{"formula": "ZrMoTe4", "sg": "P21/m", "case": "neutral vacancy on the Te sublattice (V_Te) (site 4 of 4), 24-atom cell, from the pure elements", "xc": "rVV10", "E_form [eV]": 1.94}
{"formula": "ZrTiN2O", "sg": "Cc", "case": "neutral vacancy on the N sublattice (V_N) (site 1 of 2), 30-atom cell, from the pure elements", "xc": "r2SCAN", "remark": "doubtful: it includes the strain energy of another functional's geometry", "E_form [eV]": 3.72}
{"formula": "GaAlS3", "sg": "P-1", "case": "neutral Ga vacancy, 30-atom cell, from the pure elements", "xc": "PBEsol", "remark": "doubtful: it includes the strain energy of another functional's geometry", "E_form [eV]": 3.86}
{"formula": "Cd2Hg3ZnTe6", "sg": "P3m1", "case": "neutral Cd-on-Hg antisite (site 2 of 3), 36-atom cell, from the pure elements", "xc": "LDA", "remark": "doubtful", "E_form [eV]": -0.43}
{"formula": "La2O2S", "sg": "C2/m", "case": "neutral S vacancy, under +1.2% of biaxial strain in the (10-10) plane, 30-atom cell, from the pure elements", "xc": "PBE+D3(BJ)", "remark": "doubtful: it includes the strain energy of another functional's geometry", "E_form [eV]": 5.29}
{"formula": "WMo3Se4Te4", "sg": "Pm", "case": "neutral vacancy on the Te sublattice (V_Te) (site 2 of 4), 24-atom cell, from the pure elements", "xc": "rev-vdW-DF2", "E_form [eV]": 2.78}
{"formula": "Sr2PdO3", "sg": "Immm", "case": "neutral vacancy on the O sublattice (V_O) (next to 2 Pd), 30-atom cell, from the pure elements", "xc": "MACE-MPA-0+D3(BJ) (machine-learned potential)", "E_form [eV]": 2.89}
{"formula": "Al3AsP2", "sg": "P3m1", "case": "neutral Al on the P site (Al_P) (site 2 of 2), 24-atom cell, from the pure elements", "xc": "PBEsol", "remark": "doubtful", "E_form [eV]": 3.89}
{"formula": "AsPTe3", "case": "neutral vacancy on the P sublattice (V_P) in a sheet, 30-atom cell, from the pure elements", "xc": "revPBE+D3(BJ)", "remark": "doubtful: it includes the strain energy of another functional's geometry", "E_form [eV]": 1.63}
{"formula": "YCoGa5", "sg": "P4/mmm", "case": "neutral interstitial Co (Co_i), 28-atom cell, from the pure elements", "xc": "SevenNet-0 (machine-learned potential)", "E_form [eV]": 0.19}
{"formula": "Ga6PAs3Sb2", "sg": "P3m1", "case": "neutral vacancy on the As sublattice (V_As) (site 1 of 3), 36-atom cell, from the pure elements", "xc": "PET-OMat-S (machine-learned potential)", "E_form [eV]": 2.28}
{"formula": "TiTaMo4", "sg": "Amm2", "case": "neutral Mo on the Ta site (Mo_Ta), 36-atom cell, from the pure elements", "xc": "r2SCAN", "remark": "doubtful: it includes the strain energy of another functional's geometry", "E_form [eV]": 0.10}
{"formula": "NaTiO2", "sg": "R3m", "case": "neutral vacancy on the Ti sublattice (V_Ti), 28-atom cell, from the pure elements", "xc": "r2SCAN", "E_form [eV]": 0.96}
{"formula": "SnSi7Ge8", "sg": "P1", "case": "neutral vacancy on the Si sublattice (V_Si) (site 5 of 7), 32-atom cell, from the pure elements", "xc": "r2SCAN", "remark": "doubtful: it includes the strain energy of another functional's geometry", "E_form [eV]": 3.22}
{"formula": "In2AlGaO6", "sg": "P-6m2", "case": "neutral vacancy on the In sublattice (V_In), 30-atom cell, from the pure elements", "xc": "PBEsol", "E_form [eV]": 8.91}
{"formula": "GaAl3N4", "sg": "C222", "case": "neutral vacancy on the N sublattice (V_N) (next to 2 Al and 2 Ga), under -2.4% of biaxial strain in the (110) plane ({100} on the underlying cubic axes), 32-atom cell, from the pure elements", "xc": "MACE-MPA-0 (machine-learned potential)", "E_form [eV]": 3.92}